Calculated properties

r2SCAN run on TiPdPtCu (space group I-4m2) finished: EFG tensor eigenvalue V_zz for Pt = 4.73 ×10²¹ V/m², platinum electric field gradient (EFG) asymmetry parameter = 0.00
r2SCAN run on Sr2PtGa4Ge3 (space group P-4m2) finished: EFG tensor eigenvalue V_zz for Pt = -11.1 ×10²¹ V/m², platinum electric field gradient (EFG) asymmetry parameter = 0.00